r2SCAN predicts that orthorhombic YIr$_{5}$Si$_{2}$ in Immm has an orbital-resolved DOS at E$_{F}$ for Y 4d (eV⁻¹ per Y atom) of 0.39, an orbital-resolved DOS at E$_{F}$ for Ir 5d (eV⁻¹ per Ir atom) of 0.84 and an orbital-resolved DOS at E$_{F}$ for Si 3p (eV⁻¹ per Si atom) of 0.21. r2SCAN predicts that rhombohedral Hf$_{3}$Zr$_{3}$TaN$_{8}$ in R$\bar{3}$m has an orbital-resolved DOS at E$_{F}$ for Hf 5d (eV⁻¹ per Hf atom) of 0.25, an orbital-resolved DOS at E$_{F}$ for Zr 4d (eV⁻¹ per Zr atom) of 0.47, an orbital-resolved DOS at E$_{F}$ for Ta 5d (eV⁻¹ per Ta atom) of 0.58 and an orbital-resolved DOS at E$_{F}$ for N 2p (eV⁻¹ per N atom) of 0.089. r2SCAN predicts that HfTiSnC in P-3m1 has an orbital-resolved DOS at E$_{F}$ for Hf 5d (eV⁻¹ per Hf atom) of 0.72, an orbital-resolved DOS at E$_{F}$ for Ti 3d (eV⁻¹ per Ti atom) of 0.76, an orbital-resolved DOS at E$_{F}$ for Sn 5s (eV⁻¹ per Sn atom) of 0.022, an orbital-resolved DOS at E$_{F}$ for Sn 5p (eV⁻¹ per Sn atom) of 0.21 and an orbital-resolved DOS at E$_{F}$ for C 2p (eV⁻¹ per C atom) of 0.053. r2SCAN predicts that YTiCo in P4/nmm has an orbital-resolved DOS at E$_{F}$ for Y 4d (eV⁻¹ per Y atom) of 1.39, an orbital-resolved DOS at E$_{F}$ for Ti 3d (eV⁻¹ per Ti atom) of 1.23 and an orbital-resolved DOS at E$_{F}$ for Co 3d (eV⁻¹ per Co atom) of 0.69. r2SCAN gives orthorhombic MnRh$_{2}$ in Pnma an orbital-resolved DOS at E$_{F}$ for Mn 3d (eV⁻¹ per Mn atom) of 0.45 and an orbital-resolved DOS at E$_{F}$ for Rh 4d (eV⁻¹ per Rh atom) of 1.11. r2SCAN predicts that Nb6C5O in C2/m has an orbital-resolved DOS at E$_{F}$ for Nb 4d (eV⁻¹ per Nb atom) of 0.68, an orbital-resolved DOS at E$_{F}$ for C 2p (eV⁻¹ per C atom) of 0.14 and an orbital-resolved DOS at E$_{F}$ for O 2p (eV⁻¹ per O atom) of 0.14. r2SCAN gives Hf2Ni2Cu in P4/mbm an orbital-resolved DOS at E$_{F}$ for Hf 5d (eV⁻¹ per Hf atom) of 0.85, an orbital-resolved DOS at E$_{F}$ for Ni 3d (eV⁻¹ per Ni atom) of 0.31 and an orbital-resolved DOS at E$_{F}$ for Cu 3d (eV⁻¹ per Cu atom) of 0.11. r2SCAN predicts that tetragonal Nb$_{6}$VCr in I4/mmm has an orbital-resolved DOS at E$_{F}$ for Nb 4d (eV⁻¹ per Nb atom) of 0.89, an orbital-resolved DOS at E$_{F}$ for V 3d (eV⁻¹ per V atom) of 1.31 and an orbital-resolved DOS at E$_{F}$ for Cr 3d (eV⁻¹ per Cr atom) of 1.22. r2SCAN predicts that orthorhombic CaPdPt in Imma has an orbital-resolved DOS at E$_{F}$ for Ca 3d (eV⁻¹ per Ca atom) of 0.20, an orbital-resolved DOS at E$_{F}$ for Pd 4d (eV⁻¹ per Pd atom) of 0.54 and an orbital-resolved DOS at E$_{F}$ for Pt 5d (eV⁻¹ per Pt atom) of 0.59. r2SCAN gives orthorhombic SrZnIn$_{3}$ in Cmcm an orbital-resolved DOS at E$_{F}$ for Sr 4d (eV⁻¹ per Sr atom) of 0.27, an orbital-resolved DOS at E$_{F}$ for Zn 3d (eV⁻¹ per Zn atom) of 0.006, an orbital-resolved DOS at E$_{F}$ for In 5s (eV⁻¹ per In atom) of 0.054 and an orbital-resolved DOS at E$_{F}$ for In 5p (eV⁻¹ per In atom) of 0.25. r2SCAN+rVV10 predicts that monoclinic Na$_{2}$Ag$_{3}$Cl$_{8}$ in C2/m has an orbital-resolved DOS at E$_{F}$ for Ag 4d (eV⁻¹ per Ag atom) of 0.69 and an orbital-resolved DOS at E$_{F}$ for Cl 3p (eV⁻¹ per Cl atom) of 0.49. r2SCAN predicts that orthorhombic Ti$_{5}$Mo$_{2}$Rh in Pbam has an orbital-resolved DOS at E$_{F}$ for Ti 3d (eV⁻¹ per Ti atom) of 0.83, an orbital-resolved DOS at E$_{F}$ for Mo 4d (eV⁻¹ per Mo atom) of 0.41 and an orbital-resolved DOS at E$_{F}$ for Rh 4d (eV⁻¹ per Rh atom) of 0.17.